Computed values

With r2SCAN meta-GGA, we obtain for EuHfO3Cl (C2/m) a mean Bader charge (Eu) of 2.10 e, a mean Bader charge (Hf) of 2.70 e, a mean Bader charge (O) of -1.34 e and a mean Bader charge (Cl) of -0.76 e. With r2SCAN meta-GGA, we obtain for Ni$_{5}$Sb (#65) a unscreened plasma energy of free electrons of 4.12 eV, a least unscreened plasma energy over polarisations of 3.79 eV, a lowest plasmon of 17.07 eV, a plasmonic quality −ε1/ε2 at 633 nm of 0.43, a sunlight absorbed by an opaque piece of 35 % and a daylight through a 10 nm film of 24 %. Calculations on YMg11Ni (C2/m) with r2SCAN meta-GGA yield a unscreened plasma energy of free electrons of 4.44 eV, a least unscreened plasma energy over polarisations of 4.29 eV, a lowest plasmon of 11.24 eV, a plasmonic quality −ε1/ε2 at 633 nm of 0.66, a sunlight absorbed by an opaque piece of 26 % and a daylight through a 10 nm film of 19 %. With r2SCAN meta-GGA, we obtain for YIn$_{2}$Sn (#123) an elastic constant (C11) of 87.9 GPa, an elastic constant (C12) of 49.5 GPa, an elastic constant (C13) of 48.3 GPa, an elastic constant (C33) of 87.3 GPa, an elastic constant (C44) of 25.6 GPa and an elastic constant (C66) of 20.4 GPa. With r2SCAN meta-GGA, we obtain for Mn$_{6}$Ga$_{2}$N (#123) a formation energy of -0.29 eV per atom. Calculations on SrMgF4 (I41/a) with HSE06 hybrid DFT yield a calculated least direct gap of 9.06 eV and a calculated band gap with spin-orbit coupling of 9.06 eV. With r2SCAN meta-GGA, we obtain for Hf$_{4}$Pd$_{2}$In$_{5}$ (#10) a mean Bader charge (Hf) of 1.37 e, a mean Bader charge (Pd) of -1.46 e and a mean Bader charge (In) of -0.51 e. Calculations on Cu3VSe4 (P-43m) with r2SCAN meta-GGA yield a field gradient Vzz (Cu) of -1.55 ×10²¹ V/m², a field gradient's asymmetry (Cu) of 0.00, a quadrupole coupling size (Cu) of 8.26 MHz, a highest NQR line (Cu) of 4.13 MHz, a field gradient Vzz (V) of 0.00 ×10²¹ V/m² and a field gradient Vzz (Se) of -3.27 ×10²¹ V/m². With r2SCAN meta-GGA, we obtain for La$_{3}$Rh$_{7}$Pt$_{2}$ (#166) a calculated band gap of 0.00 eV. With r2SCAN meta-GGA, we obtain for Hf$_{6}$ZrNb (#38) a states at the Fermi level of 0.85 per eV per atom. With r²SCAN shifted to the HSE06 gap, we obtain for Sr$_{2}$AsN$_{2}$ (#12) a calculated onset above band gap of 0.28 eV, an onset of direct absorption at 10 per μm of 1.12 eV, a direct absorption at 589 nm of 43 per μm and an efficiency of an ideal solar cell 0.5 μm thick by direct absorption of 21.7 %. Calculations on Rb2Sn2O3 (R-3m) with r²SCAN shifted to the HSE06 gap yield a calculated onset above band gap of 0.02 eV, an onset of direct absorption at 10 per μm of 3.06 eV, a direct absorption at 589 nm of 4.4 per μm and an efficiency of an ideal solar cell 0.5 μm thick by direct absorption of 27.0 %. With r²SCAN+rVV10, we obtain for Y$_{5}$Ni$_{2}$Te$_{2}$ (#63) a reflectance (450 nm) of 36 %, a reflectance (550 nm) of 39 %, a reflectance (633 nm) of 42 % and a reflectance (650 nm) of 42 %. With r2SCAN meta-GGA, we obtain for Ra$_{2}$CdGe$_{2}$O$_{7}$ (#113) a quadrupole coupling size (Ge) of 41.6 MHz and a highest NQR line (Ge) of 6.53 MHz. With r2SCAN meta-GGA, we obtain for Sr$_{3}$TiRuO$_{7}$ (#107) a quadrupole coupling size (Ru) of 41.9 MHz and a highest NQR line (Ru) of 12.6 MHz. With r2SCAN meta-GGA, we obtain for Ce$_{2}$PH$_{2}$I (#164) a mean electron effective mass of 0.72 electron masses.